{"formula": "Ta3Sb", "sg": "Pm-3n", "xc": "the Boltzmann equation for a metal (r2SCAN, scaled by Ziman's formula, with PBEsol's spin-orbit correction)", "phonon-limited resistivity at 77 K by Ziman's formula in r2SCAN, with any correction for spin-orbit coupling [μΩ cm]": 17.23}
{"formula": "Lu3S4", "sg": "I4/mmm, tetragonal", "xc": "the Boltzmann equation for a metal (r2SCAN, scaled by Ziman's formula, with PBEsol's spin-orbit correction)", "phonon-limited resistivity at 77 K by Ziman's formula in r2SCAN, with any correction for spin-orbit coupling [μΩ cm]": 3.81}
{"formula": "Mg5Tl3", "sg": "Cmmm", "xc": "the Boltzmann equation for a metal (r2SCAN, scaled by Ziman's formula, with PBEsol's spin-orbit correction)", "phonon-limited resistivity at 77 K by Ziman's formula in r2SCAN, with any correction for spin-orbit coupling [μΩ cm]": 3.45}
{"formula": "NaCl-type ScBi", "xc": "the Boltzmann equation for a metal (r2SCAN, scaled by Ziman's formula, with PBEsol's spin-orbit correction)", "phonon-limited resistivity at 77 K by Ziman's formula in r2SCAN, with any correction for spin-orbit coupling [μΩ cm]": 3.83}